Computed values

## Ca$_2$Nb$_2$O$_7$ (Cmc2$_1$)
DFT (r2SCAN) results
powder d$_{eff}$: 4.97 pm/V
largest nonlinear optical coefficient d with fundamental and second harmonic polarised in the same direction: 7.71 pm/V
Miller δ: 0.128 pm/V

## ordered In$_{0.5}$Al$_{0.5}$P (P$\bar{4}$m2)
DFT (r2SCAN) results
powder d$_{eff}$: 26.9 pm/V
largest nonlinear optical coefficient d with fundamental and second harmonic polarised in the same direction: 36.8 pm/V
Miller δ: 0.068 pm/V

## CaP (P-6m2)
DFT (r2SCAN) results
powder d$_{eff}$: 6.73 pm/V
largest nonlinear optical coefficient d with fundamental and second harmonic polarised in the same direction: 9.76 pm/V
Miller δ: 0.024 pm/V

## BaSrZn2O2Se2 (P3m1)
DFT (r2SCAN) results
powder d$_{eff}$: 2.63 pm/V
largest nonlinear optical coefficient d with fundamental and second harmonic polarised in the same direction: 5.42 pm/V
Miller δ: 0.045 pm/V